{"compound": "Zn₃MgO₄", "space_group": "Cm, no. 8", "system": "mobile electrons", "method": "HSE06 + SOC", "maximum PF/τ at room temperature [×10¹⁰ W/(m K² s)]": 2.2, "maximum PF/τ at 600 K [×10¹⁰ W/(m K² s)]": 6.1, "maximum PF/τ at 900 K [×10¹⁰ W/(m K² s)]": 11}
{"compound": "PdZn₂O₄", "space_group": "Imma, no. 74", "system": "mobile electrons", "method": "r²SCAN + SOC", "remark": "The undoped crystal's own electrons and holes change the coefficient by 10 μV/K or more up to 10¹⁸ per cm³ at 300 K, up to 10¹⁹ at 600 K and up to 10²⁰ at 900 K, and the second set's often at heavier doping and lower temperature too. Those values hang on the gap, and on giving electrons and holes the same relaxation time. r2SCAN usually makes a gap too narrow. HSE06 gives these bands a gap of 1.53 eV", "maximum PF/τ at room temperature [×10¹⁰ W/(m K² s)]": 15, "maximum PF/τ at 600 K [×10¹⁰ W/(m K² s)]": 44, "maximum PF/τ at 900 K [×10¹⁰ W/(m K² s)]": 67}
{"compound": "Cs₃BP₂", "space_group": "C2/c, no. 15", "system": "mobile electrons", "method": "HSE06 + SOC", "maximum PF/τ at room temperature [×10¹⁰ W/(m K² s)]": 11, "maximum PF/τ at 600 K [×10¹⁰ W/(m K² s)]": 28, "maximum PF/τ at 900 K [×10¹⁰ W/(m K² s)]": 37}
{"compound": "ScGaB₂O₆", "space_group": "R3̄, no. 148", "system": "mobile holes (h⁺)", "method": "r²SCAN + SOC", "maximum PF/τ at room temperature [×10¹⁰ W/(m K² s)]": 29, "maximum PF/τ at 600 K [×10¹⁰ W/(m K² s)]": 53, "maximum PF/τ at 900 K [×10¹⁰ W/(m K² s)]": 60}
{"compound": "Sr3Al4O9", "space_group": "P-1", "system": "electrons", "method": "r²SCAN + SOC", "maximum PF/τ at room temperature [×10¹⁰ W/(m K² s)]": 2.7, "maximum PF/τ at 600 K [×10¹⁰ W/(m K² s)]": 7.5, "maximum PF/τ at 900 K [×10¹⁰ W/(m K² s)]": 13}
{"compound": "Al₂MgSi₂", "space_group": "P3̄m1, no. 164", "system": "mobile electrons", "method": "r²SCAN + SOC", "remark": "The undoped crystal's own electrons and holes change the coefficient by 10 μV/K or more up to 10²⁰ per cm³ at 300 K, up to 10²¹ at 600 K and up to 10²¹ at 900 K, and the second set's often at heavier doping and lower temperature too. Those values hang on the overlap, and on giving electrons and holes the same relaxation time. r2SCAN can close a real gap. HSE06 gives these bands no gap", "maximum PF/τ at room temperature [×10¹⁰ W/(m K² s)]": 8.0, "maximum PF/τ at 600 K [×10¹⁰ W/(m K² s)]": 33, "maximum PF/τ at 900 K [×10¹⁰ W/(m K² s)]": 62}
{"compound": "Bi₃O₅", "space_group": "P1̄, no. 2", "system": "mobile holes (h⁺)", "method": "HSE06 + SOC", "maximum PF/τ at room temperature [×10¹⁰ W/(m K² s)]": 12, "maximum PF/τ at 600 K [×10¹⁰ W/(m K² s)]": 18, "maximum PF/τ at 900 K [×10¹⁰ W/(m K² s)]": 18}
{"compound": "PdNdKO₃", "space_group": "C2/m, no. 12", "system": "mobile holes (h⁺)", "method": "r²SCAN + SOC", "remark": "The undoped crystal's own electrons and holes change the coefficient by 10 μV/K or more up to 10¹⁸ per cm³ at 600 K and up to 10²⁰ at 900 K, and the second set's often at heavier doping and lower temperature too. Those values, of which some even have their sign reversed, hang on the gap, and on giving electrons and holes the same relaxation time. r2SCAN usually makes a gap too narrow. In the DFT code and without spin-orbit coupling, HSE06 gives these bands a gap of 2.35 eV", "maximum PF/τ at room temperature [×10¹⁰ W/(m K² s)]": 28, "maximum PF/τ at 600 K [×10¹⁰ W/(m K² s)]": 37, "maximum PF/τ at 900 K [×10¹⁰ W/(m K² s)]": 41}
{"compound": "Y₂SrO₄", "space_group": "Cmcm, no. 63", "system": "mobile holes (h⁺)", "method": "r²SCAN + SOC", "maximum PF/τ at room temperature [×10¹⁰ W/(m K² s)]": 14, "maximum PF/τ at 600 K [×10¹⁰ W/(m K² s)]": 28, "maximum PF/τ at 900 K [×10¹⁰ W/(m K² s)]": 34}
{"compound": "NbTbBa₂O₆", "space_group": "I4/m, no. 87", "system": "mobile electrons", "method": "r²SCAN + SOC", "maximum PF/τ at room temperature [×10¹⁰ W/(m K² s)]": 30, "maximum PF/τ at 600 K [×10¹⁰ W/(m K² s)]": 66, "maximum PF/τ at 900 K [×10¹⁰ W/(m K² s)]": 95}
{"compound": "Ti₃PtSr₄O₁₂", "space_group": "P4/m, no. 83", "system": "mobile electrons", "method": "HSE06 + SOC", "maximum PF/τ at room temperature [×10¹⁰ W/(m K² s)]": 7.3, "maximum PF/τ at 600 K [×10¹⁰ W/(m K² s)]": 22, "maximum PF/τ at 900 K [×10¹⁰ W/(m K² s)]": 43}
{"compound": "Mg₂TeS", "space_group": "I4̄2d, no. 122", "system": "mobile electrons", "method": "r²SCAN + SOC", "max. power factor/τ (Seebeck magnitude ≥ 100 μV/K, T = 300 K) [×10¹⁰ W/(m K² s)]": 8.7}
{"compound": "ScLaSrO₄", "space_group": "Cmc2₁, no. 36", "system": "mobile holes (h⁺)", "method": "HSE06 + SOC", "maximum PF/τ at room temperature [×10¹⁰ W/(m K² s)]": 12, "maximum PF/τ at 600 K [×10¹⁰ W/(m K² s)]": 21, "maximum PF/τ at 900 K [×10¹⁰ W/(m K² s)]": 24}
{"compound": "LaZnSbO", "space_group": "P4/nmm", "system": "holes", "method": "HSE06 + SOC", "max. power factor/τ (Seebeck magnitude ≥ 100 μV/K, T = 300 K) [×10¹⁰ W/(m K² s)]": 4.7, "max. power factor/τ (Seebeck magnitude ≥ 100 μV/K, T = 600 K) [×10¹⁰ W/(m K² s)]": 24}
{"compound": "PdRuZr₂Sb₂", "space_group": "I4̄2d, no. 122", "system": "mobile holes (h⁺)", "method": "HSE06 + SOC", "max. power factor/τ (Seebeck magnitude ≥ 100 μV/K, T = 300 K) [×10¹⁰ W/(m K² s)]": 12}
{"compound": "InNaSe₂", "space_group": "R3̄m, no. 166", "system": "mobile holes (h⁺)", "method": "HSE06 + SOC", "maximum PF/τ at room temperature [×10¹⁰ W/(m K² s)]": 35, "maximum PF/τ at 600 K [×10¹⁰ W/(m K² s)]": 69, "maximum PF/τ at 900 K [×10¹⁰ W/(m K² s)]": 99}
{"compound": "RbAsF₆", "space_group": "R3̄, no. 148", "system": "mobile electrons", "method": "HSE06 + SOC", "maximum PF/τ at room temperature [×10¹⁰ W/(m K² s)]": 3.6, "maximum PF/τ at 600 K [×10¹⁰ W/(m K² s)]": 9.7, "maximum PF/τ at 900 K [×10¹⁰ W/(m K² s)]": 16}
{"compound": "InSb3S6", "space_group": "P21/m", "system": "holes", "method": "r²SCAN + SOC", "remark": "The undoped crystal's own electrons and holes change the coefficient by 10 μV/K or more up to 10¹⁸ per cm³ at 900 K, and the second set's often at heavier doping and lower temperature too. Those values hang on the gap, and on giving electrons and holes the same relaxation time. r2SCAN usually makes a gap too narrow. HSE06 gives these bands a gap of 1.72 eV", "maximum PF/τ at room temperature [×10¹⁰ W/(m K² s)]": 11, "maximum PF/τ at 600 K [×10¹⁰ W/(m K² s)]": 20, "maximum PF/τ at 900 K [×10¹⁰ W/(m K² s)]": 27}
{"compound": "C₁₀H₁₄B₂CdCl₄N₂O₄", "space_group": "P1̄, no. 2", "system": "mobile electrons", "method": "r²SCAN + SOC", "remark": "The electrons are so heavy that they may hop rather than move in bands, which the calculation assumes", "maximum PF/τ at room temperature [×10¹⁰ W/(m K² s)]": 3.2, "maximum PF/τ at 600 K [×10¹⁰ W/(m K² s)]": 3.6, "maximum PF/τ at 900 K [×10¹⁰ W/(m K² s)]": 3.0}
{"compound": "CuGa3P2Se2", "space_group": "P-4m2", "system": "electrons", "method": "HSE06 + SOC", "maximum PF/τ at room temperature [×10¹⁰ W/(m K² s)]": 13, "maximum PF/τ at 600 K [×10¹⁰ W/(m K² s)]": 45, "maximum PF/τ at 900 K [×10¹⁰ W/(m K² s)]": 83}
{"compound": "Ba₄OCl₆", "space_group": "P6₃mc, no. 186", "system": "mobile electrons", "method": "HSE06 + SOC", "maximum PF/τ at room temperature [×10¹⁰ W/(m K² s)]": 5.7, "maximum PF/τ at 600 K [×10¹⁰ W/(m K² s)]": 14, "maximum PF/τ at 900 K [×10¹⁰ W/(m K² s)]": 22}
{"compound": "Sr₄SeS₃", "space_group": "P4/mmm, no. 123", "system": "mobile holes (h⁺)", "method": "r²SCAN + SOC", "maximum PF/τ at room temperature [×10¹⁰ W/(m K² s)]": 4.9, "maximum PF/τ at 600 K [×10¹⁰ W/(m K² s)]": 16, "maximum PF/τ at 900 K [×10¹⁰ W/(m K² s)]": 34}
{"compound": "BaSnS3", "space_group": "Pnma", "system": "holes", "method": "r²SCAN + SOC", "remark": "The undoped crystal's own electrons and holes change the coefficient by 10 μV/K or more up to 10¹⁸ per cm³ at 900 K, and the second set's often at heavier doping and lower temperature too. Those values hang on the gap, and on giving electrons and holes the same relaxation time. r2SCAN usually makes a gap too narrow. HSE06 gives these bands a gap of 1.68 eV", "maximum PF/τ at room temperature [×10¹⁰ W/(m K² s)]": 14, "maximum PF/τ at 600 K [×10¹⁰ W/(m K² s)]": 25, "maximum PF/τ at 900 K [×10¹⁰ W/(m K² s)]": 35}
{"compound": "Th2O(PO4)2", "space_group": "Cmce", "system": "electrons", "method": "r²SCAN + SOC", "remark": "The electrons are so heavy that they may hop rather than move in bands, which the calculation assumes", "maximum PF/τ at room temperature [×10¹⁰ W/(m K² s)]": 6.5, "maximum PF/τ at 600 K [×10¹⁰ W/(m K² s)]": 8.0, "maximum PF/τ at 900 K [×10¹⁰ W/(m K² s)]": 7.2}
{"compound": "BiYTeO₆", "space_group": "P3̄1c, no. 163", "system": "mobile electrons", "method": "HSE06 + SOC", "max. power factor/τ (Seebeck magnitude ≥ 100 μV/K, T = 300 K) [×10¹⁰ W/(m K² s)]": 14}
{"compound": "Pt₄SeS₃", "space_group": "P4̄m2, no. 115", "system": "mobile electrons", "method": "r²SCAN + SOC", "remark": "The undoped crystal's own electrons and holes change the coefficient by 10 μV/K or more up to 10¹⁸ per cm³ at 600 K and up to 10¹⁹ at 900 K, and the second set's often at heavier doping and lower temperature too. Those values hang on the gap, and on giving electrons and holes the same relaxation time. r2SCAN usually makes a gap too narrow. HSE06 gives these bands a gap of 1.44 eV", "max. power factor/τ (Seebeck magnitude ≥ 100 μV/K, T = 300 K) [×10¹⁰ W/(m K² s)]": 4.7, "max. power factor/τ (Seebeck magnitude ≥ 100 μV/K, T = 600 K) [×10¹⁰ W/(m K² s)]": 28}
{"compound": "In₂Se₂S", "space_group": "I4₁md, no. 109", "system": "mobile holes (h⁺)", "method": "HSE06 + SOC", "maximum PF/τ at room temperature [×10¹⁰ W/(m K² s)]": 15, "maximum PF/τ at 600 K [×10¹⁰ W/(m K² s)]": 39, "maximum PF/τ at 900 K [×10¹⁰ W/(m K² s)]": 54}
{"compound": "Be₂NaRb₃F₈", "space_group": "P3̄m1, no. 164", "system": "mobile holes (h⁺)", "method": "r²SCAN + SOC", "remark": "The holes are so heavy that they may hop rather than move in bands, which the calculation assumes", "maximum PF/τ at room temperature [×10¹⁰ W/(m K² s)]": 7.1, "maximum PF/τ at 600 K [×10¹⁰ W/(m K² s)]": 6.8, "maximum PF/τ at 900 K [×10¹⁰ W/(m K² s)]": 6.4}
{"compound": "HoNaS₂", "space_group": "R3̄m, no. 166", "system": "mobile holes (h⁺)", "method": "r²SCAN + SOC", "max. power factor/τ (Seebeck magnitude ≥ 100 μV/K, T = 300 K) [×10¹⁰ W/(m K² s)]": 13}
{"compound": "β-MoO3", "space_group": "P21/c", "system": "holes", "method": "r²SCAN + SOC", "maximum PF/τ at room temperature [×10¹⁰ W/(m K² s)]": 30, "maximum PF/τ at 600 K [×10¹⁰ W/(m K² s)]": 51, "maximum PF/τ at 900 K [×10¹⁰ W/(m K² s)]": 62}
{"compound": "ReLa₃O₈", "space_group": "Cmcm, no. 63", "system": "mobile electrons", "method": "HSE06 + SOC", "maximum PF/τ at room temperature [×10¹⁰ W/(m K² s)]": 9.1, "maximum PF/τ at 600 K [×10¹⁰ W/(m K² s)]": 13, "maximum PF/τ at 900 K [×10¹⁰ W/(m K² s)]": 15}
{"compound": "Na₂SnGe₂O₈H₂", "space_group": "P1̄, no. 2", "system": "mobile electrons", "method": "HSE06 + SOC", "maximum PF/τ at room temperature [×10¹⁰ W/(m K² s)]": 2.7, "maximum PF/τ at 600 K [×10¹⁰ W/(m K² s)]": 7.2, "maximum PF/τ at 900 K [×10¹⁰ W/(m K² s)]": 12}